Computed values

[r²SCAN+rVV10] YCu [Pm-3m], (111) surface: WF = 3.0 eV
[GGA-PBEsol] CaHfIr2 (001) surface [P4/mmm, tetragonal]: WF = 2.0 eV
[r²SCAN] ScNbGe [P4/nmm], (001) surface: WF = 2.6 eV
[r²SCAN] Ta4Nb2W3 [P-3m1], (10-10) surface: WF = 3.9 eV
[r²SCAN] PdAl2 (111) surface [Fm-3m, cubic]: WF = 4.1 eV
[r²SCAN] ThGe2 [Cmmm], (130) surface: WF = 3.9 eV
[r²SCAN+rVV10] Ca3Bi2O (110) surface [Cmcm, orthorhombic]: WF = 4.0 eV
[r²SCAN] YCo2GeC [Cmcm], (112) surface: WF = 4.0 eV
[r²SCAN] Ti2VMo2 (10-11) surface [R-3m, rhombohedral]: WF = 3.6 eV
[r²SCAN+rVV10] Sb3Te2Se2 (100) surface [C2/m, monoclinic]: WF = 4.1 eV
[r²SCAN] Ir2Al3 [I4/mmm], (110) surface: WF = 4.8 eV
[r²SCAN+rVV10] Cs3K (10-13) surface [P6_3/mmc, hexagonal]: WF = 2.1 eV
[r²SCAN+rVV10] Sc8C5 [R-3m], (0001) surface: WF = 4.2 eV
[r²SCAN] Ta5Nb2W5 (010) surface [C2/m, monoclinic]: WF = 4.8 eV
[r²SCAN] Ti4SiN3 (10-12) surface [P6_3/mmc, hexagonal]: WF = 3.4 eV
[r²SCAN] WFeB (210) surface [Pnma, orthorhombic]: WF = 4.9 eV